{"formula": "amorphous indium zinc oxide with an atomic In:Zn ratio of 1:1", "case": "H atom (neighbours In at 1.83 Å (which has 5 O), In at 1.85 Å (5 O); nearest O at 2.37 and 2.57 Å) at interstitial H (charge -1; as H on metal; nearest metals In at 1.8 Å, In at 1.9 Å, Zn at 2.9 Å, Zn at 3.0 Å and Zn at 3.2 Å)", "xc": "DFT-r2SCAN", "remark": "such values missed their lab check, which had only other elements; a learned potential made the glass; usually not the lowest form at this charge", "NQCC C_Q for ²H [MHz]": 0.080, "asymmetry parameter of the nuclear quadrupole interaction": 0.07}
{"formula": "AlHF₂(a) → AlF₂(a) + H(a) on the Pt(111) facet", "xc": "optB88-vdW//rev-vdW-DF2", "remark": "the same calculation in rev-vdW-DF2 missed its lab check; the saddle is mainly another motion than the bond's breaking", "transition-state energy relative to the adsorbed reactant [eV]": 0.01, "transition-state energy referenced to the vapor-phase reactant [eV]": -0.96}
{"formula": "amorphous indium zinc oxide with an atomic In:Zn ratio of 2:1", "case": "O atom (neighbours In at 2.17 Å (which has 5 O), In at 2.18 Å (4 O), In at 2.26 Å (6 O), In at 2.30 Å (6 O); 3.77 Å from the defect) at an O vacancy (charge 0; the missing O was bonded to 2 In and 1 Zn; nearest metals In at 1.5 Å, In at 1.9 Å, Zn at 2.1 Å, Zn at 3.6 Å and In at 3.6 Å)", "xc": "r2SCAN with half a core hole", "remark": "such values missed their lab check; a learned potential made the glass; includes a lasting rearrangement of the glass", "change in oxygen K-edge X-ray absorption onset energy from that of the same atom without the defect [eV]": -0.08, "centre-of-gravity shift of the O K-edge absorption spectrum with respect to the same atom in the defect-free cell [eV]": -0.09}
{"formula": "clean RuAl(110) surface after uptake of 16.0 Cl atoms/nm²", "case": "removal of one surface atom as Ru(g), 1.00 nm^2 surface supercell", "xc": "rev-vdW-DF2//r2SCAN+rVV10", "remark": "not checked against measurements; a rebuilt layer, which a real surface needn't reach; an upper bound; r2SCAN+rVV10's magnetism here may be an artefact", "removal energy of the most easily removed site found, with surface species providing any ligands [eV]": 7.86}
{"formula": "anatase TiO2 with 1 B for Ti and 1 Ta for Ti in 16 formula units", "case": "lowest arrangement found, stress-free, space group P1", "xc": "DD-PBE0 on r2SCAN+rVV10 geometries", "remark": "not checked against measurements", "theoretical energy band gap [eV]": 3.7}
{"formula": "amorphous In-Ga-Zn oxide (In:Ga:Zn = 1:2:1)", "case": "99 O atoms, defect-free, quenched sample 5", "xc": "LAK on r2SCAN geometries", "remark": "such values missed their lab check; a learned potential made the glass", "average magnitude of the ¹⁷O quadrupole coupling constant C_Q over all O atoms [MHz]": 3.84, "magnitude of the ¹⁷O quadrupole coupling constant C_Q averaged over the 65 atoms with 3 metal nearest neighbors [MHz]": 4.56, "magnitude of the ¹⁷O quadrupole coupling constant C_Q averaged over the 33 atoms with 4 metal nearest neighbors [MHz]": 2.40}
{"formula": "loss of one H atom from adsorbed CHOH to the Si/Ti-terminated Ti₅Si₃(0001) surface, leaving HCO* and H*", "xc": "rev-vdW-DF2", "remark": "this method missed its lab check; the program warned about an electronic state", "transition-state energy relative to the adsorbed reactant [eV]": 0.58}
{"formula": "H-covered Ge(111)", "case": "reaction GeH3SiH3(g) + H* → SiH3* + GeH4(g) (exchange with a surface group; the two bonds swap partners) at a surface Ge atom, 1.25 nm² cell", "xc": "ωB97M-V//r2SCAN+rVV10", "remark": "not checked against measurements", "adsorption energy before reaction (negative if bound) [eV]": -0.28, "E_rxn (separated products vs. separated reactants) [eV]": -0.29, "energy of reaction from isolated reactants to adsorbed products, before any product desorbs [eV]": -0.49, "energy of desorption of the gaseous product [eV]": 0.20}
{"formula": "CaNiIn₄", "sg": "Cmcm", "xc": "RPBE", "remark": "not checked against measurements", "ρ₀λ product along a (constant mean free path approximation) [×10⁻¹⁶ Ω m²]": 13.4, "(ρ₀λ)_b, constant mean free path [×10⁻¹⁶ Ω m²]": 20.2, "ρλ along the c axis at constant λ [×10⁻¹⁶ Ω m²]": 16.9, "direction-averaged ρ₀λ product (constant mean free path approximation) [×10⁻¹⁶ Ω m²]": 16.4}
{"formula": "SiO₂", "case": "oxygen recoil atom, α-quartz lattice, CN = 2 (Si), N_atoms = 180, T = 0 K, angle of recoil to one of the atom's bond axes (toward that neighbor) ≈ 3°, to an outward bond vector = 3°, to the c axis = 71°, impact parameter b = 0.1 Å for Si at 1.6 Å along the recoil direction, E_PKA = 51.4 eV, single run", "xc": "r2SCAN molecular dynamics", "remark": "the pseudopotentials are a few % off in the closest collision", "kinetic energy of the primary knock-on atom at 2.72 fs [eV]": 25.24, "kinetic energy of the primary knock-on atom at 3.69 fs [eV]": 5.83, "kinetic energy of the primary knock-on atom at 5.55 fs [eV]": 3.71, "kinetic energy of the primary knock-on atom at 8.31 fs [eV]": 7.67, "kinetic energy of the primary knock-on atom at 12.57 fs [eV]": 9.21, "kinetic energy of the primary knock-on atom at 18.77 fs [eV]": 4.13}
{"formula": "the reaction Cu(acac)2(g) + Zn(C2H5)2(g) → Cu(s) + Zn(g) + Hacac(g) + CH3C(CH2)OH(g) + CH2CO(g) + 2 C2H4(g)", "case": "Hacac: acetylacetone (enol), acac: acetylacetonate", "xc": "ωB97M-V with measured sublimation enthalpies", "remark": "this method missed its lab check", "ΔH_r at 298 K [eV]": 2.86}
{"formula": "monoclinic Ga₂O₃", "case": "potassium-for-gallium substitution, charge +1, spin 3/2, on the Ga site with 4 O at a mean 1.84 Å, about C1 symmetry, nucleus: Ga with 6 O at 1.93 to 2.09 Å, 1.98 Å from the atom with the most spin", "xc": "r2SCAN on HSE06 geometries", "remark": "a lower, rearranged state exists", "nuclear quadrupole coupling constant (NQCC) of gallium-69 [MHz]": 12.2, "net spin within the atom's Voronoi cell [electrons]": -0.008}